First-principles data

Compound	Space group	System	Theory	Remark	Substitution energy [eV]
NbInO$_4$	P2/c	Ag-for-Nb substitution, substitution level 1/4	r2SCAN+rVV10	doubtful: it includes the strain energy of another functional's geometry	12.61
scheelite-type CrSrO$_4$	-	W-for-Cr substitution, substitution level 1/4	vdW-DF2	doubtful: it includes the strain energy of another functional's geometry	-1.82
In$_3$Sc$_2$YTe$_6$	C2/m	Sb-for-Te substitution (site 1 of 2), substitution level 1/18	LDA	doubtful: it includes the strain energy of another functional's geometry	0.83
WHgO$_4$	C2/c	N-for-O substitution (4-fold site), substitution level 1/16	PBEsol	-	4.21